Simulation summary

gas-phase dissociative ionization e⁻ + ZnEt2 → ZnEt + C2H5⁺ + 2 e⁻ by CCSD(T)//ωB97X-D3(BJ) (remark: not checked against measurements) => thermochemical threshold energy at 0 K 11.01 eV
the reaction cyclo[C(CC)CCC(CH2)CHCH]* + O* → cyclo[C(CC)CCC(CH)CHCH]* + OH* on Ru(10-15) by harmonic transition-state theory on RPBE//rev-vdW-DF2 => log10 of the forward rate constant in s⁻¹ (200 °C, per site at unit coverages) -10.1, log10 of the forward rate constant in s⁻¹ (300 °C, per site at unit coverages) -6.1, log10 of the forward rate constant in s⁻¹ (400 °C, per site at unit coverages) -3.2, log10 of the backward rate constant in s⁻¹ (300 °C, per site at unit coverages) -0.2
aqueous Si-Si bond oxidation reaction SiH(SiH3)(OH)-SiH3 + H2O2 (cluster model of silicon), +3 explicit H2O, 1 M etchant, 1-step oxidation by ωB97M-V/SMD//B3LYP-D4 (remark: this method missed its lab check; the change with temperature is unreliable; a lower path may exist) => Gibbs energy barrier at 80 °C (largest rise from the reactants or any minimum reached first) 118.0 kJ/mol, log10 of the Eyring rate per bond in s⁻¹ (80 °C, 1 mol/L of etchant) -4.6
the gas-phase reaction Ga(NHtBu)3 → Ga(NH2)(NHtBu)2 + Me2C=CH2 by transition-state theory on PBE0-D3(BJ) (remark: not checked against measurements) => log10 of the high-pressure rate constant in s⁻¹ (200 °C) -16.2, log10 of the high-pressure rate constant in s⁻¹ (300 °C) -11.1, log10 of the high-pressure rate constant in s⁻¹ (400 °C) -7.5